Computed values

crystal, space group, case, method, calculated bandgap energy [eV], experiment
Sn2HfSiO8, Cmmm, on the lattice of Sn2GeSiO8, DD-RSH-CAM+SOC, 6.55, -
Li6S2Se, I4/mmm, (001)-plane biaxial strain: +1.5%, optB88-vdW, 3.24, -
Mg5O2Te3, I-4m2, -, rMS-RPBEl, 1.54, -
Na2NiPd2, C2/m, -, r2SCAN, 0.00, -
NaLiCdO2, C2/m, -, GW (G0W0 from r2SCAN), 2.64, -
Y3Lu3Al2O2, Fmmm, -, HSE06, 0.00, -
ordered Ge0.5Sn0.5PbC, P3m1, -, LDA, 0.00, -
BaSnZnSb2, Cmc21, -, PBEsol, 0.00, -
2H-NbSe2, P63/mmc, -, GFN1-xTB (tight binding), 0.00, "band gap = 0 eV (a metal, no gap)"
LiBa4B3N6, Im-3m, -, HSE06, 3.27, -
CsH2N, P21/m, -, GW (G0W0 from HSE06), 4.72, -
Fe3InAl2, P4/mmm, -, PBEsol+DMFT, 0.00, -
Sc4InN5, Immm, -, vdW-DF-C09, 0.53, -
SrCaSi, F-43m, -, GLLB-SC, 1.43, -
Bi3SbSeTe5, Cm, -, GW (G0W0 from HSE06), 0.58, -
W2Nb2Ge3Si5, P4mm, -, HSE06, 0.00, -